{"formula": "C2 adsorbed on Si-terminated tetragonal MoSi2(112)", "xc": "RPBE//rev-vdW-DF2", "remark": "the same calculation in rev-vdW-DF2 missed its lab check", "formation energy referenced to gas-phase CH₄ and H₂ [eV]": 4.60}
{"formula": "Pca2_1 HfO₂:(Y,Ce) with 12.5% Y and 6.25% Ce on the cation sublattice and 3.12% charge-compensating V_O on the O sublattice", "case": "fully relaxed Hf₂₆Y₄Ce₂O₆₂ supercell, one special quasi-random structure", "xc": "LDA", "remark": "the polar phase is strongly distorted", "⟨ε^S⟩, static relative permittivity": 26.1, "εa at fixed strain (static, long axis)": 21.1, "ε22^S (static)": 27.4, "static dielectric constant parallel to the polarization axis c at constant strain": 29.6}
{"formula": "α-quartz SiO2", "sg": "P3221", "case": "vacancy of O next to a vacancy of O, charge -1, spin 1/2, about C2 symmetry, nucleus: Si with 3 O at 1.66 to 1.68 Å and 1 Si at 2.53 Å, 2.53 Å from the atom with the most spin, mean of 2 alike", "xc": "HSE06", "remark": "the isotropic part lacks core polarization", "²⁹Si HFC Axx (principal value of smallest magnitude) [MHz]": -510, "²⁹Si principal hyperfine coupling constant (intermediate in magnitude) [MHz]": -518, "largest-magnitude principal component of A(²⁹Si) [MHz]": -572}
{"formula": "ZnInGaO₄", "sg": "No. 160", "case": "Feᵢ, modeled as ordered, net defect charge +3 e, N↑ − N↓ = 5", "xc": "HSE06 (partly with r2SCAN force constants) + T-matrix", "remark": "not checked against measurements; the defect's scattering is probably a little low; a weak resonance can come from the cell's size; leaves out scattering by the defect's spin or reorientation; the real, disordered material conducts heat much less well", "phonon-scattering resonance frequency f_res [THz]": 1.8}
{"formula": "rutile SnO2", "sg": "P42/mnm", "case": "interstitial Ru, in the growth that favours it most, with chemical potentials relative to the elements of 0 eV for Ru", "xc": "r2SCAN with HSE06 band edges", "remark": "a lower state may be missing; the defect may not keep this charge in a larger cell; an unsure finite-size correction; not checked against measurements", "formation energy at the VBM for charge state +5 [eV]": -3.60}
{"formula": "the aqueous reaction H2O + H10O7Si5 (SMILES O[Si]1(O)O[SiH2]O[SiH2]O[SiH2]O[SiH2]O1) → Si(OH)3(OSiH2OSiH2OSiH2OSiH2OH)", "case": "undissociated molecules at 1 mol/L in pure water, no explicit solvent", "xc": "LC-ωPBE-D3(BJ)/SMD//B3LYP-D4", "remark": "checked against only a few measurements", "Gibbs free energy of reaction at 25 °C [kJ/mol]": 25.4}
{"formula": "S substituting for Ti at the coincidence interface of C54 TiSi2(001) with bcc Ta(110)", "case": "one solute atom per 1.18 nm², matched at 6:15 surface cells, rotated by 10.7°, Ta strained by 1.6% and 0.2%, with a the shortest axis and c the longest", "xc": "r²SCAN", "remark": "not checked against measurements; an idealized interface, with no sites tried inside the Ta", "ΔE_seg for the lowest-energy segregation site, bulk TiSi₂ substitutional reference (negative = attractive) [eV]": -3.26}
{"formula": "gas-phase reaction BiMe → Bi + Me", "xc": "PBE0-D3(BJ)", "remark": "not checked against measurements", "bond dissociation enthalpy, ΔH_298 [kJ/mol]": 169.7, "ΔrS(298 K, 1 bar) [J/(mol K)]": 110}
{"formula": "SiHN(C(CH₃)(NCH₃))(CH₃) adsorbed on the Si-terminated (111) surface of CoSi₂", "xc": "rev-vdW-DF2", "q_ads (Bader) [e]": -0.09, "ΔΦ (after minus before adsorption) at one adsorbate per 1.12 nm² [eV]": -1.61, "highest adsorbate normal-mode frequency (harmonic approximation) [cm^-1]": 3063}
{"formula": "ferroelectric orthorhombic HfO₂", "case": "V_O-N_O complex, most stable geometry for each charge state", "xc": "r²SCAN", "remark": "not checked against measurements", "relaxation volume at charge -1, Fermi level at the top of the valence band [Å³]": 0.5, "charge-state -1 relaxation volume, Fermi level pinned to the conduction band edge [Å³]": -1.3, "sensitivity of the defect formation energy to biaxial tensile strain in the (001) plane, charge state -1, electron chemical potential at the VBM [meV/%]": -36, "dE^f/dε under [100] uniaxial tension, charge state -1, EF = EV [meV/%]": 13}
{"formula": "β-Si₃N₄", "case": "Ge_Si, μ_tot(q = -1) = 1 μB, μ_tot(q = -2) = 0 μB", "xc": "HSE06", "remark": "one charge is never the lowest (negative U); it has rearranged away from the named sites; such energies were too low in their lab check", "vertical defect-to-conduction-band transition energy, initial charge -2 [eV]": 3.73, "vertical emission energy for radiative hole capture at charge state -2 [eV]": 2.03}
{"formula": "post-reaction complex of the ligand exchange HfF₄ + SiH₂Cl₂ → HfClF₃ + SiH₂ClF in the gas phase", "case": "singlet spin state", "xc": "ωB97X-D3(BJ)", "entropy relative to the separated reactants at 298 K and 1 bar [J/(mol K)]": -131.7, "Hirshfeld fragment charge (first reactant) [e]": -0.06}